Q: What does HSE06 give for Nb3Mn2Ag (space group #123)?
A: The density of states within about 0.4 eV of the Fermi energy is 0.538 states/eV per atom and the max. Γ phonon freq. (computed cell) is 307.3 cm-1.

Task: estimate the optB88-vdW result for SrCuAs (space group #194).
Answer: volume 23.0 A^3/atom

Q: What does r2SCAN give for MgZn4Te2Se3 (space group Cm)?
A: The static dielectric constant is 9.4.

Task: estimate the PBEsol result for SrMgNiGa (space group #160).
Answer: volume 22.7 A^3/atom

Q: What does SOGGA give for YFe2Ga2C (space group P4/mmm) (remark: without LO-TO splitting)?
A: The highest optical phonon frequency at Γ is 584 cm-1.

Task: estimate the HSE06 result for CsRbNa2S2 (space group P4mm).
Answer: calculated smallest valence-to-conduction band gap at the same k-point 3.440 eV

Q: What does SevenNet-0 (machine-learned potential) give for Mg3O2Se (space group #71)?
A: The E_form is -1.85 eV per atom.

Task: estimate the SevenNet-l3i5 (machine-learned potential) result for Ta2NbIr (space group #131) (remark: without LO-TO splitting).
Answer: highest optical phonon frequency at Γ 299 cm-1